DFT results

Ca2Y3S6 in No. 12 by PBEsol (remark: doubtful) => density of states within about 0.4 eV of the Fermi level 0.228 states/eV per atom
Zr2Ti3Si4 in No. 14 by PBEsol => volume 15.9 Å³ per atom
TiNbO4 in No. 8, neutral missing oxygen atom (v_O) (site 7 of 9), vs. pure elements, 36 atoms/cell by r²SCAN+rVV10 (remark: doubtful: it includes the strain energy of another functional's geometry) => defect formation energy 6.29 eV
CsCu4S3 in No. 123 by HSE06 => density of states within about 0.4 eV of the Fermi level 0.354 states/eV per atom